formula & system & method & remark & result \\
\hline
bare m-HfO$_2$(001) surface & O atom (bonded to C, and to 2 Hf of the surface) of intact adsorbed Mo(CO)6, coverage 0.95 per nm² & r2SCAN ΔSCF on r2SCAN+rVV10 geometries & not checked against measurements; the surface is metastable, as it has a lower form; a bond of the surface opens & ΔE$_B$(O 1s) vs. O bonded to C in gas-phase molybdenum hexacarbonyl -2.47 eV; initial-state part of the O 1s shift (relative to O bonded to C in gaseous hexacarbonylmolybdenum) -1.13 eV; final-state (screening) part of the O 1s shift (relative to O bonded to C in gaseous hexacarbonylmolybdenum) -1.34 eV \\
non-crystalline Ga-Zn oxide of metal composition Ga:Zn = 2:1 & O atom (neighbours Ga at 1.81 Å (which has 4 O), Zn at 1.90 Å (4 O), Zn at 1.90 Å (4 O); 3.13 Å from the defect) at an O vacancy (charge +2; the missing O was bonded to 2 Ga and 2 Zn; nearest metals Ga at 2.1 Å, Zn at 2.2 Å, Ga at 2.4 Å, Ga at 3.5 Å and Zn at 3.5 Å) & r2SCAN ΔSCF & not checked against measurements; a learned potential made the glass; includes a lasting rearrangement of the glass; without the cell's charged background, about 0.2 eV higher per unit of positive charge & ΔE$_B$(O 1s) with respect to the pristine-film O average -0.49 eV \\